Computed values

TaW4Mo [P21/m] / EAM (force field) / modulus of rigidity (Hill average) 133.1 GPa / VRH-averaged elastic modulus E 344.0 GPa / VRH Poisson's ratio 0.292 / polycrystalline longitudinal sound velocity 5.112 km/s / transverse sound velocity v$_t$ of the polycrystalline aggregate 2.770 km/s / Debye temperature from elastic constants 364.1 K
rhombohedral RbScTe$_2$ [R-3m, no. 166], (11-20) surface, slab thickness = 4.3 Å / r2SCAN+D3(BJ)-ATM / E$_{vac}$ − E$_{VBM}$ 5.00 eV
cubic ScHfRhCo [F-43m, no. 216], (110) surface, slab thickness = 4.5 Å / r²SCAN / surface energy σ 1.83 J m⁻²
tetragonal YBiO$_2$I$_2$ [P4mm, no. 99], two-dimensional (2D) nanosheet, 3 monolayers / HSEsol (remark: doubtful) / E$_{vac}$ − E$_{VBM}$ 6.81 eV
2H-NbS$_2$ / LDA (VWN) / electronic DOS in a window of about ±0.4 eV centered on the Fermi energy 0.720 states/eV per atom
tetragonal Fe$_2$Ge$_3$ [P-4c2, no. 116], bismuth-for-germanium substitution (5-fold site), substituted fraction x = 1/24 / r2SCAN+rVV10 (remark: doubtful) / net spin magnetic moment per cell 0.018 μ_B / largest local spin magnetic moment μ$_{spin}$ 2.038 μ_B
rhombohedral Rb$_2$K$_2$CdP$_2$ [R-3m, no. 166], (11-20) surface, slab thickness = 5.8 Å / r2SCAN+D3(BJ) / calculated bandgap 0.71 eV
tetragonal La$_2$Sb [P4/nmm, no. 129], (101) surface, slab thickness = 4.1 Å / GGA-PBEsol / vacuum work function 2.76 eV
hexagonal Hf$_3$Pt$_2$NiAl$_3$ [P-62m, no. 189] / HSE / cell volume per atom 16.8 Å^3/atom
monoclinic Ag$_2$CdGeSe$_3$Te [Cm, no. 8], (010) surface, slab thickness = 16.8 Å / HSE / surface energy σ 0.28 J m⁻²
tetragonal Pd$_4$NiAlP [P4/mmm, no. 123] / GGA-PBEsol / electronic DOS in a window of about ±0.4 eV centered on the Fermi energy 0.249 states/eV per atom
Ti2V4MoWSi4 [Cm] / r²SCAN / bulk modulus B 189 GPa
PdAl2 [Fm-3m], Ca substituting for Pd, 12.5% Ca / DFT-LDA / electronic DOS in a window of about ±0.4 eV centered on the Fermi energy 0.342 states/eV per atom
orthorhombic Sr$_2$Sn [Pnma, no. 62], (001) surface, slab thickness = 5.0 Å / SOGGA / vacuum work function 1.96 eV
Ti6CN2 [P42/mnm], (001) surface, 13.7 Å film / HSE / electronic DOS in a window of about ±0.2 eV centered on the Fermi energy 0.444 states/eV per atom
hexagonal Mo$_3$Ru$_2$Ni [P-6m2, no. 187], neutral nickel monovacancy, vs. pure elements, 54 atoms/cell / r²SCAN / formation enthalpy 1.88 eV
cubic FeNbF$_6$ [Fm-3m, no. 225], neutral fluorine monovacancy, calculated in a cell of 32 atoms / HSE / net spin magnetic moment per cell 11 μ_B / largest local spin magnetic moment μ$_{spin}$ 3.758 μ_B
orthorhombic Cu$_3$AsS$_2$Se$_2$ [Fmm2, no. 42], phosphorus-for-arsenic substitution, substituted fraction x = 1/4 / DFT-LDA / electronic DOS in a window of about ±0.4 eV centered on the Fermi energy 0.287 states/eV per atom
tetragonal Fe$_2$Ni$_9$Cu [P4/mmm, no. 123], neutral hydrogen interstitial, calculated in a cell of 48 atoms / GGA-PBEsol / electronic DOS in a window of about ±0.4 eV centered on the Fermi energy 0.904 states/eV per atom / spin polarisation in the vicinity of the Fermi level -51.41 % / net spin magnetic moment per cell 42.61 μ_B / largest local spin magnetic moment μ$_{spin}$ 2.818 μ_B
La2AsSb, (110) film, about 9 Å thick ({100} on the underlying cubic axes), with Y for the outermost La / GGA-PBEsol / avg. NN distance r$_{NN}$ 2.981 Å / geometric thickness (center to center of the outermost atoms) 6.451 Å / distance from a substituted site to the nearest host atom in the film 2.810 Å
tetragonal ordered NiGa$_{0.8}$Al$_{0.2}$ [P4/mmm, no. 123], (110) surface, slab thickness = 8.2 Å / GGA-PBEsol (remark: doubtful) / electronic DOS in a window of about ±0.2 eV centered on the Fermi energy 0.582 states/eV per atom
tetragonal CaRuRhAs$_2$ [I-4m2, no. 119], (100) surface, slab thickness = 4.1 Å / r²SCAN (remark: doubtful) / electronic DOS in a window of about ±0.2 eV centered on the Fermi energy 0.611 states/eV per atom
HgBiAs [R3m], (11-20) surface, 8.0 Å film / HSE12s+SOC (remark: doubtful: this k-mesh is coarse for a metal) / E$_{vac}$ − E$_{VBM}$ 4.63 eV
monoclinic Sr$_2$Ag$_2$ZrSe$_2$S$_3$ [C2/m, no. 12] / GGA-PBEsol / Sr$_2$Ag$_2$ZrS$_5$–Sr$_2$Ag$_2$ZrSe$_5$ mixing energy (C2/m endmembers as reference) 7.952 meV atom⁻¹